{"formula": "OSb2Sr4 (100) surface", "sg": "I4mm, tetragonal", "case": "thickness t = 12.3 Å", "xc": "AM05", "electron work function [eV]": 2.11}